Computed values

compound  system  method  remark  enthalpy change of the reaction at 298 K [eV]
reaction 1/2 [RhCl(PF3)2]2(g) + 1/2 H2O(g) → Rh(s) + 2 PF3(g) + 1/4 O2(g) + HCl(g)  -  ωB97M-V with measured sublimation enthalpies  this method missed its lab check  1.80
the reaction NiCp2(g) + 3 SiH2Cl2(g) → NiSi(s) + 2 SiCl2(g) + 5 C2H2(g) + 2 H2(g) + 2 HCl(g)  -  ωB97M(2) with measured sublimation enthalpies and rev-vdW-DF2's formation energy of the solid  the same calculation in ωB97M-V missed its lab check  12.95
reaction Co(Me-amd)2(g) + AlI3(g) → CoAl(s) + 2 CH3CN(g) + 2 HCN(g) + H2(g) + 3/2 I2(g) + 2 CH4(g)  Me-amd: N,N'-dimethylacetamidinate  ωB97M-V with measured sublimation enthalpies and rev-vdW-DF2's formation energy of the solid  this method missed its lab check  3.34
reaction Ru(EtCp)2(g) + 37 O3(g) → Ru(s) + 14 CO2(g) + 37 O2(g) + 9 H2O(g)  -  ωB97M(2) with measured sublimation enthalpies  the same calculation in ωB97M-V missed its lab check  -147.41